{"compound": "cesium rhodium telluride CsRhTe2", "space_group": "#166", "method": "HSE06 hybrid DFT", "calculated direct band gap [eV]": 1.21, "bandgap calculated with spin–orbit coupling (SOC) [eV]": 0.85, "calculated lowest direct energy gap with spin–orbit effects [eV]": 1.12}
{"compound": "Tl2NbOF5", "space_group": "I4mm", "method": "HSE06 hybrid DFT", "calculated direct band gap [eV]": 5.00, "bandgap calculated with spin–orbit coupling (SOC) [eV]": 4.76, "calculated lowest direct energy gap with spin–orbit effects [eV]": 4.97}